Li3PO2S2 in P21/c, gap: G0W0
functional: G0W0 from r²SCAN
theoretical G0W0 direct quasiparticle gap: 6.31 eV